LAK on r2SCAN geometries predicts that an O atom (neighbours Zn at 1.87 Å (which has 4 O), Zn at 1.93 Å (4 O), In at 2.09 Å (6 O); 2.57 Å from the defect) at interstitial H (charge 0; as H on metal; nearest metals Zn at 1.7 Å, Zn at 1.9 Å, In at 2.7 Å, Ga at 2.9 Å and Ga at 3.1 Å) in InGaZnO4 quenched into the amorphous state at 270 K ps⁻¹ (remark: a learned potential made the glass; the structure isn't a minimum in HSE06; this form is never the stable one in HSE06) has a s contribution to the local spin moment in the PAW sphere of 0.003 electrons and a p-electron spin moment of the atom within its PAW sphere of 0.107 electrons.